complex of added bromine and a trivalent silicon center (back-bonded to three O) near the interface in SiO₂-covered polar-face 4H-SiC, 4.6 Å into the amorphous SiO2 from interface 1, the Si face, (0001), of 4H-SiC against SiO2
functional: r2SCAN meta-GGA
remark: one site in one model; shallow levels aren't counted; a lower structure may be missing
most stable charge state from the VBM to the CBM of 4H-SiC: 0.00 e